Computed values

When Zn3OF4 (space group Cc, no. 9) is calculated with r2SCAN, the second-order elastic constant C11 is 134 GPa, the second-order elastic constant C12 is 100 GPa, the second-order elastic constant C13 is 90.5 GPa, the second-order elastic constant C22 is 158 GPa, the second-order elastic constant C23 is 77.2 GPa and the second-order elastic constant C33 is 137 GPa. When Ac2PtZn3 (space group Pmm2, no. 25) is calculated with r2SCAN, the real part of the dielectric function at 633 nm is -14 and the dielectric loss factor ε″ at 633 nm wavelength is 12. We ran r2SCAN+U on Rb2Cu3(SeO3)4 (space group P-1, no. 2) and found that its formation energy relative to the convex hull is 0.0 meV per atom and its ρ_calc is 4.39 g cm⁻³. When BaCaZn2 (space group Pmc21) is calculated with r2SCAN, the average Bader volume of Ba is 34.6 Å³, the average Bader volume of Ca is 20.0 Å³ and the average Bader volume of Zn is 37.1 Å³.